DFT results

| Crystal | Symmetry | System | Functional | Remark | Result |
|---|---|---|---|---|---|
| BrCdCl3Zn | P3m1 | - | PBE+D3(BJ) | - | volume 24.1 Å³/atom |
| sodium tetrafluoroaurate(III) | I4/mcm | neutral vacant fluorine site, 24-atom cell, from the pure elements | GGA-PBEsol | doubtful: it includes the strain energy of another functional's geometry | defect formation energy 3.11 eV |
| GaHf2 | I4/mcm | - | PET-OMat-S (machine-learned potential) | - | energy of formation -0.39 eV/atom |
| Hg4STe3 | P-43m | - | GGA-PBEsol | - | volume 32.2 Å³/atom |